Simulation summary

Li3Ag (space group Fm-3m), +0.8% biaxial strain in the (001) plane by r2SCAN -> atomic volume 16.9 A^3/atom
VMoN2 (space group P-6m2), -1% biaxial strain in the (0001) plane by PBEsol -> density of states N(E) averaged over approximately EF ± 0.2 eV 0.502 states/eV per atom, E_strain 4.167 meV/atom, mean in-plane stress σ∥ (positive = tensile) -7.440 GPa